First-principles data

- Pd4PtNiGe3 (P1), neutral Pt-on-Ge antisite (site 3 of 3), 27-atom cell, from the pure elements: GGA-PBEsol formation energy 3.09 eV
- monoclinic CLa₄Se₃ (#13): HSE06 calculated band gap 0.00 eV
- cubic Ga₂In₆O₈Pt (#225), Co at the In position (Co_In), 1 in 12: GGA-PBEsol net spin moment of the cell 3.998 μB, largest spin moment on one atom 2.633 μB
- orthorhombic Ga₃La₄Ni (#25), neutral La antisite on the Ni site (La_Ni), 32-atom cell: r²SCAN largest shift of a host atom 0.979 Å
- rhombohedral B₂CrGaO₆ (#148), neutral missing Ga atom (V_Ga), 40-atom cell, from the pure elements: r²SCAN formation energy 7.93 eV
- tetragonal Pd₂Pt₅Zn (#139), Ir at the Pt position (Ir_Pt) (next to 8 Pt and 4 Zn), 1 in 25: optPBE-vdW density of states within about 0.4 eV of the Fermi level 1.031 states/eV per atom
- Cs2GeCl5Br (I4mm), (100) surface, 7.3 Å film: HISS electron affinity 4.01 eV
- ferroelectric H₂O₄PRb (#43), N at the O position (N_O) (next to 1 H and 1 P), 1 in 16: r²SCAN lattice constant a 10.87 Å, lattice constant b 10.80 Å, lattice constant c 7.326 Å, mean distance from the doped site to its 2 nearest neighbours 1.361 Å, change in volume per atom 1.099 %